Simulation summary

r2SCAN gives BaLa2Ag2In2 (R-3m) an ε_2 at 3 eV excluding the intraband (Drude) term of 9.3 and an ε_2 at 5 eV excluding the intraband (Drude) term of 4.9.

r2SCAN predicts that C2GeInTa4 (P-6m2, No. 187) has an ε_2 at 0.5 eV excluding the intraband (Drude) term of 50, an ε_2 at 0.75 eV excluding the intraband (Drude) term of 40, an ε_2 at 1 eV excluding the intraband (Drude) term of 40, an ε_2 at 1.25 eV excluding the intraband (Drude) term of 32, an ε_2 at 1.5 eV excluding the intraband (Drude) term of 25 and an ε_2 at 2 eV excluding the intraband (Drude) term of 17.

r2SCAN predicts that B4HfNi4 (P4_2/nmc, No. 137) has an ε_2 at 0.5 eV excluding the intraband (Drude) term of 44, an ε_2 at 0.75 eV excluding the intraband (Drude) term of 35, an ε_2 at 1 eV excluding the intraband (Drude) term of 41, an ε_2 at 1.25 eV excluding the intraband (Drude) term of 28, an ε_2 at 1.5 eV excluding the intraband (Drude) term of 19 and an ε_2 at 2 eV excluding the intraband (Drude) term of 23.

r2SCAN predicts that B2Fe5Y (Immm, No. 71) has an ε_2 at 3 eV excluding the intraband (Drude) term of 15 and an ε_2 at 5 eV excluding the intraband (Drude) term of 7.2.